Simulation summary

Within PBE0-D3(BJ)//ωB97X-D3(BJ), gaseous Mn(CF3)(CO)5 (name: pentacarbonyl(trifluoromethyl)manganese) (remark: not checked against measurements) is found to have an EA_ad (anion is a loosely bound fragment complex) of 1.17 eV and a vertical detachment energy of the anion (weakly bound fragments) of 3.06 eV.
A surface O atom (bonded to 2 H and La; donating 2 H bonds to O; 0.5 Å above the adsorbate-free surface's top heavy atom) beside reacted acetylacetone (enol) (split into C5H7O2 (on La) and H (on O)) on hydroxylated (0001) surface of hexagonal La<sub>2</sub>O<sub>3</sub> with 10.0 OH groups per nm² (coverage 0.83 × 10¹⁴ cm⁻²) was studied in r²SCAN on r²SCAN+rVV10 geometries (remark: one of several forms of this termination; the surface is metastable, as it has a lower form; other products may be lower; a little less sure, as it converged slowly), where its Bader charge of O with the core hole (hole charge included) equals -1.05 e.
Within r2SCAN, N<sub>O</sub>-Si<sub>Hf</sub> in HfO<sub>2</sub> (space group Pca2<sub>1</sub>) (charge +3, at a 3-fold site of O, C1 symmetry, local vibrational mode: the highest of 2) (remark: its lab check passed, but had no case like this) is found to have a harmonic frequency of 958 cm-1, a harmonic frequency ω with nitrogen-15 substituted for the defect's nitrogen-14 atom of 938 cm-1 and a harmonic vibrational frequency with silicon-30 substituted for the defect's silicon-28 atom of 956 cm-1.
An O atom (bonded to 3 Ga; 3.22 Å from the defect) at interstitial H (charge -1; as H on metal; nearest metals Ga at 1.6 Å, Ga at 2.0 Å, Ga at 2.7 Å, Ga at 2.9 Å and Ga at 2.9 Å) in amorphous Ga2O3 was studied in r2SCAN (remark: not checked against measurements; a learned potential made the glass; usually not the lowest form at this charge; without the cell's charged background, about 0.2 eV higher per unit of positive charge; with the core hole its sign may differ), where its initial-state O 1s core-level shift (CLS) from the mean O binding energy in the defect-free film equals 0.12 eV and its initial-state O 1s core-level shift (CLS) from the same atom's binding energy in the pristine structure equals 0.01 eV.
Within r2SCAN, a Zn atom (neighbours O at 1.88 and 1.93 Å; H at 1.74 Å; nearest metal Ga at 2.55 Å; 1.55 Å from the defect) at an O vacancy holding one H (charge 0; as H on metal; the missing O was bonded to 2 Ga and 1 Zn; nearest metals Zn at 1.6 Å, Ga at 1.9 Å, Ga at 2.1 Å, Zn at 3.1 Å and Zn at 3.5 Å) in amorphous Ga-Zn-O with Ga:Zn = 1:2 (remark: a learned potential made the glass; this form is never the stable one in HSE06) is found to have a s-projected atomic spin population (PAW sphere) of 0.012 electrons, a p contribution to the atom's net spin in its projector augmented-wave (PAW) sphere of 0.050 electrons and a n<sub>d</sub>↑ − n<sub>d</sub>↓ in the atom's PAW sphere of 0.028 electrons.
HBr + Al(OH)<sub>2</sub>(AsH<sub>2</sub>)(H<sub>2</sub>O) → AsH<sub>3</sub> + AlBr(OH)<sub>2</sub>(H<sub>2</sub>O) (in water) (1 M undissociated species in pure water, implicit solvent only) was studied in PBE0-D3(BJ)/SMD//B3LYP-D4 (remark: checked against only a few measurements), where its Gibbs free energy change for the reaction at 25 °C equals -115.1 kJ mol⁻¹.
Within RPBE//rev-vdW-DF2, C<sub>6</sub>H<sub>6</sub>-precovered Mo(110) (1.7 C<sub>6</sub>H<sub>6</sub> per nm²) with adsorbed N<sub>2</sub> (simulation cell of 1.75 nm² in the surface plane) (remark: the same calculation in rev-vdW-DF2 missed its lab check on clean surfaces) is found to have an adsorption energy E<sub>ads</sub> (negative = bound) of -0.76 eV.
Within r2SCAN, cleavage along the (100) plane of RhSi (space group P2<sub>1</sub>3) (B20 structure, split where atomic planes are 1.43 Å apart, Rh and Si exposed on either face) (remark: not checked against measurements) is found to have a relaxed W<sub>sep</sub> (1×1 cell, total for the two surfaces) of 3.03 J m⁻², a rigid W<sub>sep</sub> (both faces together, unrelaxed) of 3.34 J m⁻², a critical cleavage stress σ<sub>c</sub> for rigid separation of 25.1 GPa, a crack opening at the maximum of the traction–separation curve of 0.45 Å and a rigid W<sub>sep</sub> per broken bond of 0.33 eV.